{"formula": "Ta", "sg": "P42/mnm", "case": "Li migration by the interstitial mechanism", "xc": "r2SCAN", "Bader charge of Li in the lowest-energy configuration [e]": 0.76, "μ(Li) in the lowest-energy state [Bohr magnetons]": 0, "relaxation volume in the lowest-energy state [Å^3]": 10.5, "nearest lithium-tantalum separation in the lowest-energy state [Å]": 2.25}